[HSE12] RuIr₃ intermetallic (Pmmm): density of states within about 0.2 eV of the Fermi level = 0.609 states/eV per atom, mean Fermi velocity = 7.220 10⁵ m/s
[WC] Rh₃Al₅ intermetallic (P4mm), using the Ag₃Al₅ cell parameters: density of states within about 0.2 eV of the Fermi level = 0.486 states/eV per atom
[LDA+SOC] MgYAu₂Cd₂ intermetallic (P3̄m1), +1% biaxial strain parallel to (0001): density of states within about 0.2 eV of the Fermi level = 0.491 states/eV per atom
[HSE06 hybrid DFT] TiNi2Si (P63/mmc), on the lattice of ScNi2Si: density of states within about 0.2 eV of the Fermi level = 0.692 states/eV per atom
[PBEsol+SOC] NiAgAl intermetallic (Cmcm): density of states within about 0.2 eV of the Fermi level = 0.421 states/eV per atom
[GGA-PBEsol] Ti₃Sn intermetallic (Pm3̄m), +0.8% biaxial strain parallel to (001): density of states within about 0.2 eV of the Fermi level = 1.464 states/eV per atom, mean Fermi velocity = 2.005 10⁵ m/s, energy relative to the unstrained cell = 0.306 meV/atom, mean in-plane stress, positive in tension = 0.235 GPa
[SOGGA] vanadium gold carbide (V₂AuC) (R3m): density of states within about 0.2 eV of the Fermi level = 0.635 states/eV per atom, mean Fermi velocity = 3.010 10⁵ m/s
[GGA-PBEsol] AlPtCu₄ intermetallic (F4̄3m), using the MgPtCu₄ cell parameters: density of states within about 0.2 eV of the Fermi level = 0.391 states/eV per atom, Drude plasma energy (mean over directions) = 5.139 eV, resistivity times mean free path, ρλ (mean over directions) = 11.89 10⁻¹⁶ Ω m²
[OFR2] hafnium indium telluride (HfInTe₂) (R3̄m), using the HfInSe₂ cell parameters: density of states within about 0.2 eV of the Fermi level = 0.463 states/eV per atom, mean Fermi velocity = 6.670 10⁵ m/s
[HSE06 hybrid DFT] ordered W₀.₅Mo₀.₅Rh (P4/mmm): density of states within about 0.2 eV of the Fermi level = 0.349 states/eV per atom, mean Fermi velocity = 9.775 10⁵ m/s
[HSE06 hybrid DFT] rock-salt ZrN (Fm3̄m): density of states within about 0.2 eV of the Fermi level = 0.288 states/eV per atom, mean Fermi velocity = 11.72 10⁵ m/s
[TM] Sr₂Fe₂OS₂Br₂ (I4/mmm): density of states within about 0.2 eV of the Fermi level = 0.242 states/eV per atom, spin polarisation near the Fermi level = -31.11 %, largest spin moment on one atom = 3.431 μB
[r2SCAN meta-GGA] Hf₅Cd intermetallic (P4/mmm), uniaxially strained by +2% along [100], zero transverse strain: density of states within about 0.2 eV of the Fermi level = 1.090 states/eV per atom, energy relative to the unstrained cell = 4.665 meV/atom, uniaxial stress, positive in tension = 3.335 GPa
[GGA-PBEsol] RhNiHg₂ intermetallic (P4/mmm): density of states within about 0.2 eV of the Fermi level = 0.318 states/eV per atom, mean Fermi velocity = 5.711 10⁵ m/s, shear modulus (Hill average) = 50.91 GPa, Young's modulus (Hill average) = 138.4 GPa, elastic constant C11 = 262.3 GPa, elastic constant C12 = 78.37 GPa
[GGA-PBEsol] Ta₂Mo intermetallic (P4/nmm): density of states within about 0.2 eV of the Fermi level = 0.867 states/eV per atom, shear modulus (Hill average) = 83.85 GPa, Young's modulus (Hill average) = 224.2 GPa, elastic constant C11 = 354.5 GPa, elastic constant C12 = 179.2 GPa, elastic constant C13 = 167.6 GPa
[AM05] Sc₂CuAl intermetallic (P4/mmm): density of states within about 0.2 eV of the Fermi level = 0.691 states/eV per atom, mean Fermi velocity = 3.117 10⁵ m/s
[HSE06 hybrid DFT] Ag₂Rh₅ intermetallic (I4/mmm): density of states within about 0.2 eV of the Fermi level = 0.716 states/eV per atom
[r2SCAN meta-GGA] Hf₃NbCN₃ (Pmmm), using the Hf₃ZrCN₃ cell parameters: density of states within about 0.2 eV of the Fermi level = 0.303 states/eV per atom
[v2-sregTM] tantalum tungsten nitride (Ta₃W₃N₄) (P4mm): density of states within about 0.2 eV of the Fermi level = 0.278 states/eV per atom
[r2SCAN+SOC] ZrTiPd2Cu2In2 (P-4m2): density of states within about 0.2 eV of the Fermi level = 0.447 states/eV per atom
[HSEsol] Ti2ZrVGe2 (P-4m2), -1.5% biaxial strain in the (001) plane: density of states within about 0.2 eV of the Fermi level = 0.652 states/eV per atom
[HISS] Sn₃Ge₄C (P3m1), at p = 6 GPa: density of states within about 0.2 eV of the Fermi level = 0.069 states/eV per atom
[rVV10] fluorite-type NiSi₂: density of states within about 0.2 eV of the Fermi level = 0.308 states/eV per atom, mean Fermi velocity = 6.966 10⁵ m/s
[SG4] cubic perovskite BaMoO3 (Pm-3m), -2% uniaxial strain along [111]: density of states within about 0.2 eV of the Fermi level = 0.361 states/eV per atom, energy relative to the unstrained cell = 3.868 meV/atom, uniaxial stress, positive in tension = -4.691 GPa
[TPSS] VZn₃ intermetallic (P6₃/mmc): density of states within about 0.2 eV of the Fermi level = 0.418 states/eV per atom, largest spin moment on one atom = 0.926 μB
[TPSS] NbWMo4 (Cmm2): density of states within about 0.2 eV of the Fermi level = 0.518 states/eV per atom
[LDA (VWN)] RuRh₂Ga₃ intermetallic (P4/mmm): density of states within about 0.2 eV of the Fermi level = 0.299 states/eV per atom
[HSE06 hybrid DFT] L21 ZrPd₂In: density of states within about 0.2 eV of the Fermi level = 0.517 states/eV per atom, mean Fermi velocity = 5.392 10⁵ m/s
[r2SCAN+rVV10] SnWS2Se2 (Cm): density of states within about 0.2 eV of the Fermi level = 0.313 states/eV per atom
[DFT-LDA] yttrium titanium nitride (YTi₂N₃) (I4/mmm): density of states within about 0.2 eV of the Fermi level = 0.394 states/eV per atom
[r2SCAN meta-GGA] strontium ruthenium lead oxide (SrRuPb₂O₆) (R3̄): density of states within about 0.2 eV of the Fermi level = 0.215 states/eV per atom, spin polarisation near the Fermi level = 99.46 %, largest spin moment on one atom = 1.348 μB
[TM] Sc₃GeSe₂ (Immm), -1.5% [100] uniaxial strain: density of states within about 0.2 eV of the Fermi level = 0.329 states/eV per atom, energy relative to the unstrained cell = 1.796 meV/atom, uniaxial stress, positive in tension = -1.710 GPa